DFT results

- CdSnZnO3 (space group P21/m), Li substituting for Zn, 1 in 4: rVV10 ΔE_sub -0.51 eV
- CdHg2S2Se (space group Cmc2_1), Cl(Se), 1/6 substitution: r2SCAN meta-GGA ΔE_sub -0.21 eV
- corundum-type titanium(III) oxide, Y(Ti), 1/16 substitution: r2SCAN meta-GGA ΔE_sub -0.55 eV
- Ca3LaTi4O12 (space group Pm), N(O) (site 4 of 8), 1/24 substitution: N12 (remark: doubtful: it includes the strain energy of another functional's geometry) ΔE_sub 3.46 eV
- Y5Te (space group P4/mmm), Br(Te), 1/4 substitution: r²SCAN+D3(BJ)-ATM ΔE_sub 0.73 eV
- palmierite-type Ba3Nb2O8, Sr(Ba) (4-fold site), 1/6 substitution: DFT (PBEsol) ΔE_sub 0.14 eV
- Ta5Mo4 (space group P-3m1), vanadium at the Ta position (site 3 of 3), 1/20 substitution: SG4 (remark: doubtful: it includes the strain energy of another functional's geometry) ΔE_sub 0.20 eV
- Tl2PdCl3Br (space group Amm2), Zn(Tl), 1/8 substitution: DFT (PBEsol) ΔE_sub 1.39 eV
- HgO (space group P3221), Tl substituting for Hg, 1 in 12: BEEF-vdW (remark: doubtful: it includes the strain energy of another functional's geometry) ΔE_sub -0.57 eV
- K4HClBr2 (space group P2/m), Se(Cl), 1/4 substitution: MACE-MPA-0 (machine-learned potential) ΔE_sub 1.83 eV
- TiMoS2Te2 (space group P-6m2), In(Mo), 1/4 substitution: MACE-MPA-0 (machine-learned potential) (remark: doubtful: it includes the strain energy of another functional's geometry) ΔE_sub 2.55 eV
- ZrPd2Si2 (space group I4/mmm), As(Si), 1/10 substitution: optPBE-vdW (remark: doubtful: it includes the strain energy of another functional's geometry) ΔE_sub 0.64 eV
- chalcopyrite silver indium telluride, Pb(In), 1/8 substitution: PET-OMat-S (machine-learned potential) ΔE_sub 0.79 eV
- Ta4CoP (space group P4/mcc), As substituting for P, 1 in 4: DFT (PBEsol) ΔE_sub 1.16 eV
- MgZn7O8 (space group C2/m), Cd(Zn) (site 1 of 4), 1/21 substitution: r²SCAN-L (remark: doubtful: it includes the strain energy of another functional's geometry) ΔE_sub 0.98 eV
- strontium dialuminate (SrAl4O7) (space group C2/c), As(O) (site 1 of 4), 1/28 substitution: SevenNet-0 (machine-learned potential) ΔE_sub 7.40 eV
- CrPd9Au2 (space group P4/mmm), Zn(Au), 1/4 substitution: DFT (PBEsol) (remark: not the ground state) ΔE_sub -1.04 eV
- Sn5Ge7Si4 (space group P3m1), Sb(Sn) (next to 3 Si and 1 Sn), 1/15 substitution: DFT-LDA (remark: doubtful: it includes the strain energy of another functional's geometry) ΔE_sub 0.70 eV
- InSbSe2 (space group R-3m), As(Se), 1/14 substitution: HSE06 hybrid DFT (remark: doubtful: it includes the strain energy of another functional's geometry) ΔE_sub 0.60 eV
- TiCr2 (space group Fd-3m), Y substituting for Ti, 1 in 8: HSE06 hybrid DFT ΔE_sub 2.92 eV
- Ti3Pt (space group Pm-3n), Au substituting for Pt, 1 in 8: r²SCAN+rVV10 ΔE_sub 1.15 eV
- zinc-blende ZnTe, Hf(Zn), 1/16 substitution: MACE-MPA-0 (machine-learned potential) ΔE_sub 1.01 eV
- VAu3 (space group Pmmn), Ta substituting for V, 1 in 8: PET-OMat-S (machine-learned potential) ΔE_sub -0.16 eV
- La2Te5 (space group P2_1/m), Se(Te) (site 5 of 5), 1/20 substitution: HSE06+D3(BJ) ΔE_sub 0.18 eV